Computed values

Q: What does r2SCAN give for a neutral copper-site vacancy (V_Cu) in cubic CuKF3 (40 atoms per supercell)?
A: The density of states within about 0.4 eV of the Fermi energy is 0.310 states/eV per atom.

Q: What does GW (G₀W₀@r2SCAN) give for the (11-20) face of wurtzite MgS (d_slab = 6.0 Å)?
A: The calculated bandgap is 5.9 eV.

Q: What does PBEsol give for a (110)-cut slab of CuCo2Ti3 (thickness ≈ 8 Å, Rh substituted for the outermost Co)?
A: The magnetic moment is 0.0 μ_B/atom.

Task: estimate the LDA result for phosphorus substituting for tellurium (P_Te) in Y4C2Te (No. 11) (site fraction 1/4) (remark: doubtful: it includes the strain energy of another functional's geometry).
Answer: substitution energy -0.2 eV

Q: What does MACE-MPA-0 (machine-learned potential) give for germanium substituting for arsenic (Ge_As) (site 3 of 4) in GaIn6As7 (No. 1) (site fraction 1/14)?
A: The substitution energy is 0.8 eV.

Task: estimate the r2SCAN+SOC result for Mg substituting for Sn in AuInSn (P42/mmc) (1 in 8).
Answer: density of states within about 0.4 eV of the Fermi energy 0.335 states/eV per atom

Task: estimate the r2SCAN result for zirconium substituting for tantalum (Zr_Ta) (site 1 of 4) in WTa15 (No. 221) (site fraction 1/30).
Answer: cell length a 6.608 Å, average bond length at the dopant site (8 nearest neighbors) 2.944 Å and relative variation of the volume per atom 0.707 %

Task: estimate the PET-MAD-S 1.6 (machine-learned potential) result for Y8Ca (No. 139).
Answer: elastic stiffness c44 23.80 GPa, isotropic Poisson ratio (VRH) 0.291, isotropic aggregate V_P 3.622 km/s, v_t (polycrystal) 1.967 km/s and Debye temperature Θ_D from the average sound velocity 201.9 K

Task: estimate the LDA result for the (100) face of In5N2P2Sb (No. 119) (d_slab = 5.9 Å).
Answer: density of states within about 0.2 eV of the Fermi energy 0.139 states/eV per atom

Q: What does LDA give for a (100)-cut slab of RuCr4 (thickness ≈ 10 Å, indexed as {210} in the underlying cubic cell)?
A: The work function is 4.6 eV.

Q: What does r2SCAN give for the (100) face of MnMgP (No. 129) (d_slab = 3.7 Å)?
A: The density of states within about 0.2 eV of the Fermi energy is 0.163 states/eV per atom, the spin polarisation near the Fermi level is 48.57 % and the maximum local spin moment is 3.988 μB.

Task: estimate the r2SCAN+rVV10 result for the (10-11) face of Mn2SrF6 (No. 162) (d_slab = 10.5 Å) (remark: doubtful: it includes the strain energy of another functional's geometry).
Answer: surface formation energy 0.6 J/m2

Task: estimate the PBEsol result for arsenic substituting for antimony (As_Sb) in Ga3Au4La2Sb (No. 115) (site fraction 1/4).
Answer: density of states within about 0.4 eV of the Fermi energy 0.501 states/eV per atom

Task: estimate the SevenNet-l3i5 (machine-learned potential) result for a neutral S vacancy (next to 1 Hf and 2 V) in a sheet of Hf2VS4Te2 (27-atom cell, from the pure elements).
Answer: formation energy E_f 1.5 eV

Q: What does PET-OMat-S (machine-learned potential) give for a neutral aluminum-site vacancy (V_Al) in ordered Sc2CuGa0.5Al0.5 (No. 166) (32-atom simulation cell, with respect to the elemental phases)?
A: The formation energy E_f is 1.8 eV.

Task: estimate the v2-sregTM result for the (10-10) face of ordered YPt2In0.5Ga0.5 (No. 164) (d_slab = 7.7 Å).
Answer: calculated bandgap 0.0 eV

Task: estimate the r2SCAN+rVV10 result for a neutral Ni-on-Sb antisite (4-fold site) in La2PdNi4Sb3 (P-4m2) (30-atom cell).
Answer: density of states within about 0.4 eV of the Fermi energy 0.787 states/eV per atom

Q: What does HSE06+D3(BJ) give for a neutral hafnium-site vacancy (V_Hf) (next to 3 Se and 3 Te) in ordered HfSe1.25Te0.75 (No. 6) (24-atom simulation cell, with respect to the elemental phases) (remark: doubtful: it includes the strain energy of another functional's geometry)?
A: The formation energy E_f is 6.9 eV.

Q: What does r2SCAN+SOC give for a neutral gallium-site vacancy (V_Ga) (next to 8 Ga, 2 Hf and 2 Zr) in ordered Hf0.5Zr0.5Ga3 (No. 123) (32-atom simulation cell, with respect to the elemental phases) (remark: doubtful: it includes the strain energy of another functional's geometry)?
A: The formation energy E_f is 0.2 eV.

Task: estimate the PBEsol result for Co4PdNi (Amm2) (remark: without LO-TO splitting).
Answer: top zone-centre optical mode 300 1/cm

Q: What does PET-OMat-S (machine-learned potential) give for a sheet of Ge2S3Te?
A: The ΔE_f is -0.1 eV atom⁻¹.

Task: estimate the HSE06 result for Pb2SBr2 (R-3m).
Answer: calculated bandgap 2.1 eV

Task: estimate the r2SCAN result for a neutral magnesium-on-palladium antisite defect (Mg_Pd) (site 2 of 4) in Pd9Zr2Mg (No. 123) (24 atoms per supercell).
Answer: density of states within about 0.4 eV of the Fermi energy 0.248 states/eV per atom

Task: estimate the HSE06 result for a neutral O interstitial in Cd5HgSe4Te2 (P3m1) (36-atom cell).
Answer: calculated energy gap between occupied and unoccupied states 0.198 eV

Q: What does PBEsol give for the (010) surface of VNb2TaO8 (Imm2) (3.4 Å film) (remark: not the ground state)?
A: The density of states within about 0.2 eV of the Fermi energy is 0.384 states/eV per atom, the spin polarisation near the Fermi level is 84.51 % and the maximum local spin moment is 1.880 μB.

Task: estimate the HSE06 result for a neutral Pb vacancy in BaPb2S3 (P-3m1) (24-atom cell, from the pure elements) (remark: doubtful: it includes the strain energy of another functional's geometry).
Answer: formation energy E_f 3.0 eV

Task: estimate the r2SCAN result for the (110) surface of HfRhCoGa (F-43m) (4.3 Å film) (remark: doubtful).
Answer: work function 4.0 eV

Q: What does PET-MAD-S 1.6 (machine-learned potential) give for the (100) face of Pt2IrLa3 (No. 12) (d_slab = 6.9 Å)?
A: The surface formation energy is 1.1 J/m2.

Task: estimate the r2SCAN result for Sn4Cu6Pd5Co (No. 69).
Answer: magnetic moment 0.1 μ_B/atom

Q: What does r2SCAN give for a neutral Mo-on-Ti antisite in Zr2TiMoC4 (R3m) (32-atom cell)?
A: The density of states within about 0.4 eV of the Fermi energy is 0.232 states/eV per atom.

Task: estimate the HSE06 result for a (001)-cut slab of InRh2Ta2 (thickness ≈ 8 Å, indices referred to the ordered cell, V substituted for the outermost Ta).
Answer: calculated bandgap 0.0 eV

Q: What does PET-OMAD-S (machine-learned potential) give for Zr4GeC2S (No. 187)?
A: The bulk modulus is 149 GPa.